First-principles data

## polar orthorhombic hafnium(IV) oxide (Pca2₁), Hᵢ–La_Hf center, charge -1, spin 1/2, about C1 symmetry, nucleus: O with 1 H at 1.61 Å, 2 Hf at 2.03 to 2.09 Å and 1 La at 2.26 Å, 1.61 Å from the atom with the most spin
DD-PBE0 on HSE06 geometries results
remark: this charge is never the stable one; the electron may be partly the host's own
isotropic ¹⁷O hyperfine coupling a: -93.6 MHz
axial ¹⁷O hyperfine coupling b (A∥ = a + 2b): -41.8 MHz
quadrupole coupling eQVzz/h of ¹⁷O: -3.86 MHz
net spin on the atom (in its Voronoi cell): 0.251 electrons